Simulation summary

| Compound | Space group | Method | Mean atomic volume [Å³ per atom] |
|---|---|---|---|
| Sc₅SnS₄ | No. 166 | PBE | 19.1 |